HSE06 + SOC gives the In0.1875Ga0.8125As/Al0.5625Ga0.4375As0.875Sb0.125 interface on a (001) GaAs substrate a conduction band offset of Al0.5625Ga0.4375As0.875Sb0.125 with respect to In0.1875Ga0.8125As of 0.481 eV, a valence band offset of In0.1875Ga0.8125As with respect to Al0.5625Ga0.4375As0.875Sb0.125 of 0.144 eV, a computed band gap E_g of In0.1875Ga0.8125As of 1.03 eV and a computed band gap E_g of Al0.5625Ga0.4375As0.875Sb0.125 of 1.66 eV.
HSE06 + SOC predicts that the In0.1875Ga0.8125N/GaN interface on a (0001) GaN substrate has a conduction band offset of GaN with respect to In0.1875Ga0.8125N of 0.532 eV and a computed band gap E_g of GaN of 3.22 eV.
HSE06 + SOC predicts that the In0.75Ga0.25As/GaAs0.3125Sb0.6875 interface on a (001) InP substrate has a conduction band offset of GaAs0.3125Sb0.6875 with respect to In0.75Ga0.25As of 0.700 eV, a valence band offset of In0.75Ga0.25As with respect to GaAs0.3125Sb0.6875 of -0.496 eV, a computed band gap E_g of In0.75Ga0.25As of 0.448 eV and a computed band gap E_g of GaAs0.3125Sb0.6875 of 0.652 eV.
HSE06 + SOC gives the In0.1875Ga0.8125As0.1875Sb0.8125/Al0.125Ga0.875Sb interface on a (001) In0.1875Ga0.8125Sb substrate a conduction band offset of Al0.125Ga0.875Sb with respect to In0.1875Ga0.8125As0.1875Sb0.8125 of 0.347 eV, a valence band offset of In0.1875Ga0.8125As0.1875Sb0.8125 with respect to Al0.125Ga0.875Sb of 0.00521 eV, a computed band gap E_g of In0.1875Ga0.8125As0.1875Sb0.8125 of 0.205 eV and a computed band gap E_g of Al0.125Ga0.875Sb of 0.557 eV.